Simulation summary

Cd5S2SeTe2 (R3m), (11-20) surface plane, 8.7 Å thick film | GGA-PBE | electron affinity 3.89 eV
AlB2N3 (I-4m2), (100) surface plane, 8.1 Å thick film | GGA-PBEsol | surface energy 2.23 J/m2
ZrMoCN (P3m1), (11-20) surface plane, 7.5 Å thick film | LDA | theoretical band gap 0.00 eV
corundum-type In2O3, (0001) surface plane, 9.7 Å thick film | HSE06@PBE | theoretical band gap 2.81 eV [observed: bulk In2O3 (corundum (α), R-3c): optical gap 3.7 eV]
Ta2CS (R-3m), (11-20) surface plane, 4.9 Å thick film | GGA-PBE | density of states within about 0.2 eV of the Fermi level 0.519 states/eV per atom
B20 RhSn, (001) surface plane, 10.3 Å thick film | PET-OMat-S (machine-learned potential) | surface energy 0.94 J/m2
Ge4S3Se5 (C2) | PET-OMat-S (machine-learned potential) | volume 28.4 Å³/atom
rock-salt BaS, (110) surface plane, 6.8 Å thick film | HSE06 | electron affinity 2.01 eV [observed: BaS (cubic, Fm-3m): electron affinity 0.84 eV (800 K)]